ThNF [R-3m] by PET-MAD-S 1.6 (machine-learned potential) => ΔHf -3.18 eV per atom
tetragonal ordered Ca4Sb2.5P0.5 [No. 82], neutral interstitial boron, simulation box of 28 atoms by r2SCAN+rVV10 => near-Fermi-level density of states (DOS, window half-width ≈ 0.4 eV) 0.357 states/eV per atom
rhombohedral Al9Ni2TiPt3 [No. 146] by EAM (force field) => V/N 16.6 Å³ per atom
orthorhombic ZrCaN2 [No. 74] by PBEsol => V/N 12.8 Å³ per atom
monoclinic Ge4Si11C [No. 8], neutral silicon vacancy (site 5 of 11), simulation box of 32 atoms by PBEsol => near-Fermi-level density of states (DOS, window half-width ≈ 0.4 eV) 0.180 states/eV per atom
tetragonal SnIn3 [No. 123], neutral indium vacancy (site 1 of 2), simulation box of 32 atoms by r2SCAN => mean outward displacement of first-shell atoms from the defect site -0.092 Å, largest displacement of a host atom 0.127 Å
trigonal Ga6RhIr2 [No. 164], neutral antisite gallium on the rhodium sublattice, simulation box of 36 atoms by PBEsol => near-Fermi-level density of states (DOS, window half-width ≈ 0.4 eV) 0.427 states/eV per atom
cubic RhNaF6 [No. 225], fluorine-site oxygen, dopant: O, 16.7% by PBEsol => spin polarisation near the Fermi level 32.71 %